Task: estimate the DFT-r2SCAN result for AgBi2PO6 [P2/m, monoclinic].
Answer: enthalpy of formation -0.58 eV atom⁻¹

Q: What does r2SCAN+SOC give for BaRh3B2 [P6/mmm, hexagonal]?
A: The enthalpy of formation is -0.48 eV atom⁻¹.

Q: What does DFT-PBEsol give for Cd4Co [I4/m, tetragonal]?
A: The enthalpy of formation is 0.15 eV atom⁻¹.

Task: estimate the SCAN+rVV10 result for AlNbO4 [F-43m, cubic].
Answer: enthalpy of formation -3.05 eV atom⁻¹

Q: What does r2SCAN+rVV10 give for SrMg3SnN4 [Cm]?
A: The enthalpy of formation is -0.80 eV atom⁻¹.

Q: What does SCAN give for TaMoRh6 [P-6m2] (remark: doubtful: it includes the strain energy of another functional's geometry)?
A: The enthalpy of formation is -0.46 eV atom⁻¹.

Task: estimate the PBEsol+D3(BJ) result for Cd3Hg3Se2Te4 [C222, orthorhombic].
Answer: enthalpy of formation -0.18 eV atom⁻¹

Task: estimate the optB88-vdW result for In2SSe2 [C2/m, monoclinic] (remark: doubtful: it includes the strain energy of another functional's geometry).
Answer: enthalpy of formation -0.54 eV atom⁻¹

Q: What does DFT-HSE06 give for FePt4 [I4/m]?
A: The enthalpy of formation is -0.31 eV atom⁻¹.

Task: estimate the LAK result for LiAg2NbSe2S2 [P2].
Answer: enthalpy of formation -0.81 eV atom⁻¹

Task: estimate the TM result for YPdP [F-43m, cubic].
Answer: enthalpy of formation -0.98 eV atom⁻¹

Task: estimate the LAK result for Ra2ZrSnO6 [Fm-3m, cubic].
Answer: enthalpy of formation -3.04 eV atom⁻¹

Q: What does DFT-PBEsol give for CdPb5Se6 [C2/m]?
A: The enthalpy of formation is -0.52 eV atom⁻¹.

Q: What does MACE-MPA-0 (machine-learned potential) give for MgCu4Sn [F-43m]?
A: The enthalpy of formation is -0.12 eV atom⁻¹.

Task: estimate the MS0 result for HfRh2Zn [Fm-3m].
Answer: enthalpy of formation -0.90 eV atom⁻¹

Task: estimate the SevenNet-l3i5 (machine-learned potential) result for Rb2NaLiSe2 [P-4m2, tetragonal].
Answer: enthalpy of formation -1.13 eV atom⁻¹

Q: What does vdW-DF2 give for BaMoAsO6 [P312, trigonal] (remark: doubtful)?
A: The enthalpy of formation is -2.24 eV atom⁻¹.

Task: estimate the DFT (LDA) result for ZnCd3O4 [Pmmm, orthorhombic] (remark: doubtful: it includes the strain energy of another functional's geometry).
Answer: enthalpy of formation -1.20 eV atom⁻¹

Q: What does r2SCAN+SOC give for In2GaNSb2 [P3m1, trigonal]?
A: The enthalpy of formation is 0.10 eV atom⁻¹.

Q: What does DFT-PBEsol give for TaAs2 [P6_422, hexagonal]?
A: The enthalpy of formation is -0.18 eV atom⁻¹.

Task: estimate the DFT-HSE06 result for Mg2Y3Li [P4/mmm].
Answer: enthalpy of formation -0.05 eV atom⁻¹

Q: What does MACE-MPA-0 (machine-learned potential) give for La3YO8 [Cm, monoclinic]?
A: The enthalpy of formation is -3.03 eV atom⁻¹.

Task: estimate the rSCAN result for CsSbI6 [R-3m, rhombohedral] (remark: doubtful: it includes the strain energy of another functional's geometry).
Answer: enthalpy of formation -0.73 eV atom⁻¹

Q: What does r2SCAN+D3(BJ)+SOC give for TiRuGe [P6_3/mmc, hexagonal]?
A: The enthalpy of formation is -0.62 eV atom⁻¹.